- BaCaRu2O6 [Fm-3m]: PBE (remark: doubtful: the cell and its end members may not have kept one structure) enthalpy of mixing ΔH_mix from the Pm-3m end members BaRuO3 and CaRuO3 13.47 meV atom⁻¹